formula & system & functional & remark & shortest bond length O-Ru [Å] & longest bond length O-Ru [Å] & bond length O-In (to the adsorbate) [Å] \\
\hline
Ru(0001), with a quarter layer of O in hcp hollows (2×2) & surface O atom (bonded to 3 Ru, and to In of the adsorbate; 0.1 Å above the adsorbate-free surface's top heavy atom) beside the adsorbed product of the step InMe3 → InMe2* + Me*, coverage 0.99 per nm² & r²SCAN+rVV10 & the product may have lower forms & 2.07 & 2.08 & 2.15 \\